Calculated properties

Q: What does DFT (r2SCAN) give for the 36 Ga atoms in amorphous In-Ga-O with In:Ga = 1:1 (quenched sample no. 8, free of defects) (remark: not checked against measurements; a learned potential made the glass)?
A: The average initial-state Ga 1s binding energy shift of the 20 atoms coordinated by 4 O, relative to the average over all Ga atoms is 0.00 eV and the average initial-state Ga 1s binding energy shift of the 16 atoms coordinated by 5 O, relative to the average over all Ga atoms is 0.01 eV.